Computed values

Compound; Symmetry; Method; Largest lasting moment of a d shell in the paramagnet [μB]; Largest instantaneous moment of a d shell [μB]
Ni₂Pt₃Fe₇; P2/m; PBEsol+DMFT; 2.294; 2.629